- otherwise clean Si (001)-2×1 surface with −3.0% in-plane lattice strain, reaction SiH2Cl* → SiH2* + Cl* (decomposition of an adsorbed fragment; the group's Cl moves to a surface Si atom that is three or more bonds from its site, and its Si atom bonds to a surface Si atom that is two bonds from its site) at the two atoms of one dimer (Si-SiH2Cl and Si-Cl), 2.22 nm² simulation cell: HSE06-D3(BJ)//r2SCAN+rVV10 (remark: not checked against measurements; a state with two lone dangling bonds may have a lower, spin-polarized form) energy of the products relative to the reactants -0.52 eV
- wurtzite ZnO with Ti replacing Zn at the 180° domain wall on (21-30), an IDB* broken by a kink at every 2.5 cells, which steps forward by shifting these kinks along, carrying one defect of charge +2 on every 89 Å² of wall: PBEsol on r2SCAN+rVV10 geometries (remark: not checked against measurements; uncorrected for its images' field, which can attract the wall) activation energy for the domain wall to step through the defect (easier direction) 0.191 eV, activation energy for the domain wall to step through the defect (harder direction) 0.197 eV, overall energy barrier for the domain wall to pass the defect, easier direction 0.630 eV, highest overall energy barrier for domain-wall motion past the defect in the harder direction 0.630 eV
- rutile-type TiO2 with 2 substitutional Bi on the Ti sublattice and 1 vacancy on the O sublattice per 12-formula-unit cell, lowest-energy ordering sampled, stress-free Pm structure: r2SCAN+rVV10 (remark: not checked against measurements; the rutile cell is partly reconstructed; the rutile cell can't hold a distortion that may lower it; its symmetry isn't settled) average distance from Bi to its bonded neighbors 2.256 Å, shortest Bi–ligand distance 2.177 Å, effective number of nearest neighbors around Bi 4.8, maximum Bi displacement from the ideal position 0.52 Å, average distance from Ti to its bonded neighbors 1.918 Å, shortest Ti–ligand distance 1.727 Å
- the aqueous cleavage of the Si-Cl bond of SiH3-Cl by OH⁻, 3 further explicit waters, etchant at 1 mol/L, direct path with no adduct: ωB97M-V/SMD//B3LYP-D4 (remark: this method missed its lab check; the change with temperature is unreliable; rough, as its top isn't a saddle) Gibbs free energy barrier at 80 °C (largest rise from the reactants or any preceding minimum) 40.7 kJ mol⁻¹, log10(k_Eyring/s⁻¹) per bond at 80 °C with 1 mol/L etchant 6.8